CaMgZn2Al (I-4m2) / r2SCAN+D3(BJ)-ATM / density of states within about 0.2 eV of the Fermi energy: 0.458 states/eV per atom
ScInAlN$_{3}$ (P3m1, #156) / GGA-PBEsol (remark: without LO-TO splitting) / highest Γ-point phonon frequency: 662 1/cm
Pb$_{3}$GeSe$_{4}$ (P4/mmm, #123) / r²SCAN / theoretical density: 7.520 g/cm^3 / mean distance to the closest neighbouring atom: 2.942 angstrom / unit cell dimension a: 4.291 angstrom / lattice parameter c: 12.11 angstrom / average distance from the Ge site to its 6 nearest neighbors: 2.976 angstrom
tin diselenide (Fdd2, #43) / HSE / calculated bandgap: 1.99 eV; vs measured: SnSe2 (phase not stated): band gap 1.0 eV (indirect, bulk)